Simulation summary

Q: What does PBEsol ΔSCF on r2SCAN+rVV10 geometries give for a surface O atom (bonded to H, and to C of the adsorbate; 2.2 Å above the adsorbate-free surface's top heavy atom) beside reacted COS (turned into CHO2S (with OH from the slab, on Hf)) on hydroxylated monoclinic HfO2(-111) surface (2.3 terminal OH/nm², 2.3 bridging OH/nm²) (areal coverage of 0.76 per square nanometer) (remark: its lab check passed, but had no case like this; other products may be lower)?
A: The BE(O 1s) relative to E_vac of the surface prior to adsorption (single-line experimental calibration) is 539.25 eV and the E_B(O 1s) − E_B(substrate O 1s) is 3.90 eV.